| Crystal | Space group | Method | Density of states within about 0.4 eV of the Fermi level [states/eV per atom] |
|---|---|---|---|
| monoclinic Ta-Nb-Ni-Al compound TaNb₂Ni₂Al₇ | Cm | WC | 0.612 |